Simulation summary

* orthorhombic Ag<sub>2</sub>Te<sub>3</sub> (0 1 0) surface in Immm, 4.3-Å-thick slab: MS-PBEl (remark: doubtful: it includes the strain energy of another functional's geometry) surface energy γ 0.4 J m-2
* tetragonal BaAgAlGe<sub>2</sub> in I-4m2, neutral Ge antisite on the Al site, 25-atom host supercell: MGGAC DOS within ~0.4 eV of E<sub>F</sub> 0.266 states/eV per atom
* tetragonal SrIrNiSb<sub>2</sub> (1 0 0) surface in P4/nmm, 13.6-Å-thick slab: BLYP (remark: doubtful: it includes the strain energy of another functional's geometry) surface energy γ 0.3 J m-2
* LiCaSb in Pnma: HSE computed widest DOS gap near the Fermi level E<sub>F</sub> 1.214 eV, computed energy of the lowest unoccupied state relative to the highest occupied state 1.214 eV
* trigonal TiMo<sub>2</sub>Se<sub>2</sub>Te<sub>4</sub> in P3m1, Br substituting for Te (site 2 of 4), 1 out of 16: M06-SX computed widest DOS gap near the Fermi level E<sub>F</sub> 0.649 eV, computed energy of the lowest unoccupied state relative to the highest occupied state 0.000 eV, net spin magnetization integrated over the cell 1 μB, largest local spin magnetic moment μ<sub>spin</sub> 0.156 μB
* Co3CuAl2 in P4mm, (110) surface, 7.9 Å film: GGA-PBEsol DOS within ~0.2 eV of E<sub>F</sub> 1.032 states/eV per atom, spin polarization P close to the Fermi level -48.35 %, largest local spin magnetic moment μ<sub>spin</sub> 1.395 μB
* open-framework elemental silicon (Si24), substitutional Be dopant (site 2 of 3), x_Be = 1.67%: r²SCAN computed energy of the lowest unoccupied state relative to the highest occupied state 0.000 eV
* BaSrCu2S2F2 in P4mm, neutral Cu vacancy, 32-atom cell: OFR2 (remark: doubtful) net spin magnetization integrated over the cell 0.312 μB, largest local spin magnetic moment μ<sub>spin</sub> 0.025 μB
* tetragonal TiNbSb (1 0 0) surface in I4mm, 7.0-Å-thick slab: PET-MAD-S 1.6 (machine-learned potential) surface energy γ 1.9 J m-2
* ZrTi3N4 in I4/mmm, B substituting for N (next to 4 Ti and 2 Zr), 1 in 16: DFT-LDA DOS within ~0.4 eV of E<sub>F</sub> 0.393 states/eV per atom
* trigonal Cd<sub>2</sub>HgSSe<sub>2</sub> (11-20) surface in P3m1, 8.5-Å-thick slab: HISS EA 4.2 eV
* monoclinic Sc<sub>4</sub>Sb<sub>2</sub>AsTe in P2/m, Ge substituting for As, 1 out of 4: HSE DOS within ~0.4 eV of E<sub>F</sub> 0.233 states/eV per atom